Simulation summary

Mn2NiO12P3 [C2, No. 5] was studied in r2SCAN+U and HSE06, where its strongest infrared line equals 937 cm-1, its strongest infrared line's intensity equals 2547 km/mol, its total infrared intensity equals 21360 km/mol and its highest polar longitudinal frequency equals 1294 cm-1.